{"compound": "low-density a-InGaZnO4 model with ρ = 4.75 g·cm⁻³", "system": "Ga atom (bonded to 4 O at 1.78 to 1.86 Å), pristine, quenched model 3", "method": "r2SCAN meta-GGA", "remark": "such values missed their lab check; a learned potential made the glass", "NQCC C_Q for Ga-71 [MHz]": -13.0, "quadrupole asymmetry parameter η": 0.28}